Calculations on NbW2Mo (space group F-43m, cubic) with r²SCAN yield a reflectance (λ = 450 nm) of 55 %, a reflectance (λ = 550 nm) of 54 %, a reflectance (λ = 633 nm) of 58 % and a reflectance (λ = 650 nm) of 61 %.
With r²SCAN, we obtain for Pt3Ge (space group C2/m, monoclinic) a reflectance (λ = 450 nm) of 57 %, a reflectance (λ = 550 nm) of 57 %, a reflectance (λ = 633 nm) of 58 % and a reflectance (λ = 650 nm) of 58 %.
Calculations on Sc4Mg3Co (space group P4/mmm, tetragonal) with r²SCAN yield a reflectance (λ = 450 nm) of 51 %, a reflectance (λ = 550 nm) of 50 %, a reflectance (λ = 633 nm) of 53 % and a reflectance (λ = 650 nm) of 54 %.
With r²SCAN, we obtain for Mg2RhGe2 (space group P4/mbm, tetragonal) a reflectance (λ = 450 nm) of 52 %, a reflectance (λ = 550 nm) of 46 %, a reflectance (λ = 633 nm) of 46 % and a reflectance (λ = 650 nm) of 46 %.
With r²SCAN, we obtain for MgZr5Zn6 (space group Immm, orthorhombic) a reflectance (λ = 450 nm) of 53 %, a reflectance (λ = 550 nm) of 54 %, a reflectance (λ = 633 nm) of 55 % and a reflectance (λ = 650 nm) of 56 %.
With r²SCAN, we obtain for Y2MgPt4Ge3 (space group P-4m2, tetragonal) a reflectance (λ = 450 nm) of 37 %, a reflectance (λ = 550 nm) of 42 %, a reflectance (λ = 633 nm) of 45 % and a reflectance (λ = 650 nm) of 46 %.
With r2SCAN+rVV10, we obtain for CaMg3Bi3 (space group R-3) a reflectance (λ = 450 nm) of 40 %, a reflectance (λ = 550 nm) of 29 %, a reflectance (λ = 633 nm) of 20 % and a reflectance (λ = 650 nm) of 20 %.
With r2SCAN+rVV10, we obtain for AgAuTe (space group C2/m, monoclinic) a reflectance (λ = 450 nm) of 42 %, a reflectance (λ = 550 nm) of 40 %, a reflectance (λ = 633 nm) of 41 % and a reflectance (λ = 650 nm) of 42 %.
Calculations on BaPdSn3 (space group I4mm, tetragonal) with r²SCAN yield a reflectance (λ = 450 nm) of 55 %, a reflectance (λ = 550 nm) of 58 %, a reflectance (λ = 633 nm) of 55 % and a reflectance (λ = 650 nm) of 54 %.
With r²SCAN, we obtain for ZrFeGa (space group Imma, orthorhombic) a reflectance (λ = 450 nm) of 48 %, a reflectance (λ = 550 nm) of 51 %, a reflectance (λ = 633 nm) of 54 % and a reflectance (λ = 650 nm) of 54 %.
With r²SCAN, we obtain for MgGaGe (space group R-3m, rhombohedral) a reflectance (λ = 450 nm) of 66 %, a reflectance (λ = 550 nm) of 60 %, a reflectance (λ = 633 nm) of 56 % and a reflectance (λ = 650 nm) of 56 %.
Calculations on ZrAt2Cl (space group Cmcm, orthorhombic) with r2SCAN+rVV10 yield a reflectance (λ = 450 nm) of 27 %, a reflectance (λ = 550 nm) of 18 %, a reflectance (λ = 633 nm) of 15 % and a reflectance (λ = 650 nm) of 15 %.